Cr$_{3}$VAl$_{4}$ (space group P4/mmm)
functional: PET-OMat-S (machine-learned potential)
volume: 14.1 Å³ per atom